First-principles data

Rh4Co5(110) slab [I4/mmm, tetragonal], 10.8 Å film by HISS (remark: doubtful: it includes the strain energy of another functional's geometry) -> surface energy 1.6 J/m²
Ge2PtSe2Te2 [C2/m, monoclinic], two-dimensional structure, 2 layers by rVV10 -> ionization potential 5.4 eV
In2Ga2ZnCuO8 [Pm, monoclinic] by DFT-r2SCAN -> onset of strong absorption (10 per μm) 3.281 eV, reflectance at 589 nm 13.13 %, refractive index at 589 nm 2.134, extinction coefficient at 589 nm 0.066, refractive index at 193 nm 1.995, extinction coefficient at 193 nm 0.517
NbRh [Pmma, orthorhombic] by rev-vdW-DF2 -> density of states within about 0.4 eV of the Fermi level 0.894 states/eV per atom
CaY2Au2ZnIn3 [Imm2, orthorhombic] by PET-MAD-S 1.6 (machine-learned potential) -> volume 23 Å³ per atom
Sr2MgBi2 [Cmc21], (100) surface, 9.7 Å film by DFT-PBEsol -> surface energy 0.7 J/m²
B-Ta2O5(001) slab, 5.4 Å film by DFT-PBEsol -> ionization potential 7.5 eV
LaNiGeN [P4/nmm, tetragonal] by optB88-vdW -> density of states within about 0.2 eV of the Fermi level 0.504 states/eV per atom